DFT results

tetragonal MgY₂Sc (110) (P4/mmm, #123) (slab thickness = 12.4 Å) was studied in DFT (PBEsol), where its surface energy σ equals 1.07 J m⁻².

Within r2SCAN+SOC, monoclinic La₂PtGa (100) (P2₁/m, #11) (slab thickness = 5.7 Å) (remark: doubtful: it includes the strain energy of another functional's geometry) is found to have a surface energy σ of 0.81 J m⁻².

Within DFT (PBEsol), orthorhombic SrCaAuZn (010) (Amm2, #38) (slab thickness = 4.3 Å) is found to have a surface energy σ of 0.65 J m⁻².

monoclinic Ti₅O₂ (001) (C2/c, #15) (slab thickness = 8.0 Å) was studied in hybrid DFT (HSE06) (remark: doubtful: it includes the strain energy of another functional's geometry), where its surface energy σ equals 2.22 J m⁻².

Within hybrid DFT (HSE06), hexagonal Ru₃Ni (11-20) (P-6m2, #187) (slab thickness = 4.0 Å) (remark: doubtful: it includes the strain energy of another functional's geometry) is found to have a surface energy σ of 3.12 J m⁻².

Within hybrid DFT (HSE06), tetragonal MgTaGe (001) (P4/nmm, #129) (slab thickness = 14.0 Å) (remark: doubtful: it includes the strain energy of another functional's geometry) is found to have a surface energy σ of 0.92 J m⁻².

The (101) surface of Fe5Co4Ni (P4/m) (10.3 Å film) was studied in r2SCAN+rVV10 (remark: doubtful: it includes the strain energy of another functional's geometry), where its surface energy σ equals 3.08 J m⁻².

The (10-10) surface of Ti3MoAl2 (P-3m1) (11.6 Å film) was studied in hybrid DFT (HSE06) (remark: doubtful: it includes the strain energy of another functional's geometry), where its surface energy σ equals 2.52 J m⁻².

trigonal Pb₂SnSSe₂ (11-20) (P-3m1, #164) (slab thickness = 6.3 Å) was studied in SG4 (remark: doubtful: it includes the strain energy of another functional's geometry), where its surface energy σ equals 0.55 J m⁻².

The (001) surface of Sc4TiSb5 (I4/mmm) (14.4 Å film) was studied in hybrid DFT (HSE06) (remark: doubtful: it includes the strain energy of another functional's geometry), where its surface energy σ equals 0.54 J m⁻².

Within hybrid DFT (HSE06), orthorhombic ZrPd₂Si₂ (010) (Cmc2₁, #36) (slab thickness = 16.8 Å) (remark: doubtful: it includes the strain energy of another functional's geometry) is found to have a surface energy σ of 1.96 J m⁻².

rhombohedral CuInO₃ (11-20) (R3m, #160) (slab thickness = 10.2 Å) was studied in MACE-MPA-0 (machine-learned potential) (remark: doubtful: the cells may differ in a second way, such as a distortion that only some of them made, so their differences needn't come from the stated change), where its surface energy σ equals 0.52 J m⁻².

The (11-20) surface of Cu3Sn (P63/mmc) (5.5 Å film) was studied in hybrid DFT (HSE06) (remark: doubtful: it includes the strain energy of another functional's geometry), where its surface energy σ equals 1.01 J m⁻².

orthorhombic Fe₂NiB (010) (Pnma, #62) (slab thickness = 9.8 Å) was studied in PET-OMat-S (machine-learned potential), where its surface energy σ equals 2.70 J m⁻².

Within DFT (PBEsol), tetragonal Y₅Cu₄Al (110) (P4/mmm, #123) (slab thickness = 4.9 Å) is found to have a surface energy σ of 1.19 J m⁻².

Within PET-OMat-S (machine-learned potential), the (10-10) surface of LuIrAl (P-62m) (12.0 Å film) is found to have a surface energy σ of 1.41 J m⁻².